DFT results

diffusion of the interstitial H along the coincidence interface of C54 TiSi2(001) with Ti-terminated TiN(111), matched at 7:19 surface cells, rotated by 4.2°, TiN strained by -3.1% and -3.6%, with a the shortest axis and c the longest by DFT-r2SCAN (remark: this method missed its lab check; an idealized interface; the host has moments that may be an artifact; not relaxed in its magnetic state; the interface was relaxed in a higher electronic state) → segregation energy from the same defect in bulk TiSi2 (negative if bound) -1.10 eV
diffusion of the interstitial N along the coincidence interface of C54 TiSi2(001) with Ru(0001), matched at 1:3 surface cells, rotated by 29.9°, Ru strained by 2% and 1.4%, with a the shortest axis and c the longest by DFT-r2SCAN (remark: this method missed its lab check; an idealized interface) → segregation energy from the same defect in bulk TiSi2 (negative if bound) -0.34 eV
diffusion of the Ti self-interstitial along the (101) twin boundary in C54 TiSi2, with a the shortest axis and c the longest by DFT-r2SCAN (remark: not checked against measurements) → segregation energy from the same defect in bulk TiSi2 (negative if bound) 0.24 eV